{"compound": "Ru5CoNi2", "space_group": "I4/mmm", "system": "at 4 GPa", "method": "r2SCAN meta-GGA", "magnetization M [μB/atom]": 0.3}